Crystal  Case  Functional  Remark  Initial-state ΔBE(Ga 1s) vs. the Ga mean in the defect-free film [eV]  Defect-induced initial-state shift in the Ga 1s binding energy of the same atom [eV]
low-density amorphous InGaZnO4 (5.53 g/cm³)  Ga atom (bonded to 4 O; to 5 O without the defect; 2.44 Å from the defect) at interstitial H (charge -1; as a hydroxyl; nearest metals Ga at 2.3 Å, Ga at 2.4 Å, Ga at 3.0 Å, Ga at 3.0 Å and Ga at 3.1 Å)  r2SCAN meta-GGA  not checked against measurements; a learned potential made the glass; metals trap two of the electrons, and in HSE06 such forms are almost never as stable as charge +1; includes a lasting rearrangement of the glass; without the cell's charged background, about 0.2 eV higher per unit of positive charge; with the core hole its sign may differ  0.24  0.71